| formula | space group | case | method | remark | result |
|---|---|---|---|---|---|
| trigonal Ta₂N | P3̄1m, no. 162 | Siᵢ migration | RPBE on r2SCAN geometries | not checked against measurements | activation energy for migration within the (001) plane 2.02 eV; activation energy for migration in three dimensions 2.72 eV; dissolution energy of Si at the rate-limiting saddle point (reference: bulk silicon) 6.22 eV; energy of the true interstitial relative to the lowest-energy configuration, in which it occupies a host site 0.32 eV; direct interstitial hopping barrier (no intermediate substitutional configuration) 1.71 eV |
| the aqueous equilibrium [MoO2(H3SiO4)2(H2O)2] ⇌ [MoO2(H3SiO4)2(OH)]⁻ + H2O + H⁺ | - | ligand, in any protonation state: silicate | ωB97M-V/SMD//B3LYP-D4 with 12 explicit outer waters | this method missed its lab check; the method's mean absolute error on like measurements is 1.6 log units | pKa value at 25 °C 5.6; standard Gibbs energy of reaction (Δ_rG°) at 25 °C 32.0 kJ mol⁻¹ |